DFT results

* AlCo2 (space group P63/mmc, No. 194): EAM (force field) mean atomic volume 12.6 Å³ per atom